Computed values

| crystal | symmetry | case | functional | remark | result | measured |
|---|---|---|---|---|---|---|
| PdCu8 | No. 139 | under uniaxial strain of +1.2% in the [001] direction | DFT (PBEsol) | doubtful: the k-mesh, or the interpolation on it, may be too coarse | density of states within about 0.2 eV of the Fermi level 0.291 states/eV per atom | - |
| Pd2AuBi4 | R-3m | at 2 GPa | DFT (r2SCAN) | - | density of states within about 0.2 eV of the Fermi level 0.364 states/eV per atom | - |
| HfNb2WC3 | No. 160 | under an applied pressure of 3 GPa | revTPSS | - | density of states within about 0.2 eV of the Fermi level 0.409 states/eV per atom | - |
| CdMgSTe | I-4m2 | at 2 GPa | v2-sregTM | doubtful: the average over energy may be far from the value at the Fermi level itself, and can even change the other way | density of states within about 0.2 eV of the Fermi level 0.058 states/eV per atom | - |
| Sr2Pt3LiAs4 | P-4m2 | - | vdW-DF-C09 | - | density of states within about 0.2 eV of the Fermi level 0.363 states/eV per atom | - |
| FeCo2InN | P4/mmm | - | rMGGAC | - | density of states within about 0.2 eV of the Fermi level 0.592 states/eV per atom; spin polarisation near the Fermi level -62.78 %; largest spin moment on one atom 1.997 μB | - |
| PtNi4Al5 | No. 83 | -3% (001) biaxial strain | WC | - | density of states within about 0.2 eV of the Fermi level 0.400 states/eV per atom | - |
| Ba2Ca2ZnCu | No. 38 | - | r2SCAN-L | - | density of states within about 0.2 eV of the Fermi level 1.002 states/eV per atom | - |
| DyCu3B2 | No. 191 | - | DFT (r2SCAN) | doubtful | density of states within about 0.2 eV of the Fermi level 0.912 states/eV per atom | - |
| MnNb4 | No. 12 | - | r2SCAN+rVV10 | - | density of states within about 0.2 eV of the Fermi level 0.806 states/eV per atom | - |
| TiTe2 | P63mc | on the lattice of ZrTe2 | HSE06+D3(BJ) | doubtful: the average over energy may be far from the value at the Fermi level itself, and can even change the other way | density of states within about 0.2 eV of the Fermi level 0.256 states/eV per atom | - |
| Fe3Al | No. 225 | ε_biax = +2% in the (111) plane, all other strains zero | hybrid DFT (HSE06) | - | density of states within about 0.2 eV of the Fermi level 0.444 states/eV per atom; spin polarisation near the Fermi level -45.53 %; largest spin moment on one atom 2.891 μB | unstrained Fe3Al (ordered bcc, Fm-3m): ordered moment 2.14 μB (for Fe, Fe site with eight Fe neighbours) |
| Sr2Zn3Ga4Sn | No. 115 | - | WC | - | density of states within about 0.2 eV of the Fermi level 0.336 states/eV per atom | - |
| Ti3AuIn2 | No. 123 | - | TPSS | - | density of states within about 0.2 eV of the Fermi level 0.949 states/eV per atom | - |
| Ba2Co3Sb2O2 | No. 139 | - | DFT (PBEsol) | - | density of states within about 0.2 eV of the Fermi level 0.720 states/eV per atom; spin polarisation near the Fermi level -36.03 % | - |
| Ni4Co2AuIn3 | Pm | +1.5% biaxial strain in the (001) plane, other dimensions held | DFT (r2SCAN) | - | density of states within about 0.2 eV of the Fermi level 0.603 states/eV per atom; spin polarisation near the Fermi level -27.13 %; largest spin moment on one atom 2.102 μB | - |